Computed values

According to r2SCAN, indium(I) iodide in Cmcm has a lowest optical phonon frequency at Γ (imaginary shown as negative) of 17.93 cm⁻¹. At the SevenNet-0 (machine-learned potential) level, Ag2HgGeS3Te in Cm shows a lowest optical phonon frequency at Γ (imaginary shown as negative) of 22.61 cm⁻¹. At the PBEsol level, Cu2ZnHfS4 in I-42m (-0.8% biaxial strain parallel to (001)) shows a lowest optical phonon frequency at Γ (imaginary shown as negative) of 59.63 cm⁻¹. According to PBEsol, Ga4AlAs2P3 in Imm2 has a lowest optical phonon frequency at Γ (imaginary shown as negative) of 66.36 cm⁻¹, a Tr(κ_L)/3 at 300 K of 30.78 W m⁻¹ K⁻¹ and an average κ_L at 300 K (isotopically pure) of 31.58 W m⁻¹ K⁻¹. According to PBEsol, RbLaIn2Cl6 in R3 (ε_biax = +1.6% in the (10-10) plane, all other strains zero) has a lowest optical phonon frequency at Γ (imaginary shown as negative) of 40.44 cm⁻¹, an average ε_∞ of 3.218 and a n_∞ (orientational average) of 1.794. At the PBEsol level, InGaSb2 in P-4m2 shows a lowest optical phonon frequency at Γ (imaginary shown as negative) of 34.33 cm⁻¹. At the PET-MAD-S 1.6 (machine-learned potential) level, Cu2MgSiSe2Te2 in C2 shows a lowest optical phonon frequency at Γ (imaginary shown as negative) of 59.60 cm⁻¹. According to EAM (force field), CoNiCuAl2 in P3m1 (under +1.5% shear between [0001] and [1-100]) has a lowest optical phonon frequency at Γ (imaginary shown as negative) of 112.7 cm⁻¹. According to r2SCAN, MoCu5 in Cmmm has a lowest optical phonon frequency at Γ (imaginary shown as negative) of -42.62 cm⁻¹. At the PBEsol level, silver tetrathiophosphate in Pmn21 (-0.5% biaxial strain parallel to (100)) shows a lowest optical phonon frequency at Γ (imaginary shown as negative) of 29.17 cm⁻¹. According to HSE06, Rb2AgBi in Cmcm has a lowest optical phonon frequency at Γ (imaginary shown as negative) of 37.04 cm⁻¹. According to PET-MAD-S 1.6 (machine-learned potential), RbRaF6 in Pm-3 (uniaxially strained by +1% along [001]) has a lowest optical phonon frequency at Γ (imaginary shown as negative) of 96.23 cm⁻¹.